Computed values

- RuSi (Pm-3m), biaxial tension, εxx = εyy, σzz = 0, z ⊥ (110): r2SCAN (remark: run without spin, though a magnetic state lies lower at the highest stress; past the first instability in r2SCAN) mean in-plane true stress σ∥ (biaxial ε = 6%) 19.5 GPa, mean in-plane true stress σ∥ (biaxial ε = 8%) 22.8 GPa, mean in-plane true stress σ∥ (biaxial ε = 10%) 24.7 GPa, mean in-plane true stress σ∥ (biaxial ε = 12%) 25.5 GPa, mean in-plane true stress σ∥ (biaxial ε = 14%) 24.9 GPa
- Al3Sc (Pm-3m), Cu3Au-type structure, (100) biaxial tension, in-plane strains equal, out-of-plane direction relaxed: r2SCAN mean in-plane true stress σ∥ (biaxial ε = 0.8%) 1.77 GPa, mean in-plane true stress σ∥ (biaxial ε = 2%) 4.15 GPa, mean in-plane true stress σ∥ (biaxial ε = 4%) 7.43 GPa, mean in-plane true stress σ∥ (biaxial ε = 6%) 9.88 GPa, mean in-plane true stress σ∥ (biaxial ε = 8%) 11.6 GPa
- TaAl3 (I4/mmm), D0₂₂, equal biaxial tensile strain within the (001) plane, zero stress along the plane normal: RPBE mean in-plane true stress σ∥ (biaxial ε = 12%) 19.5 GPa, mean in-plane true stress σ∥ (biaxial ε = 14%) 20.0 GPa, mean in-plane true stress σ∥ (biaxial ε = 15%) 19.6 GPa, mean in-plane true stress σ∥ (biaxial ε = 16%) 18.6 GPa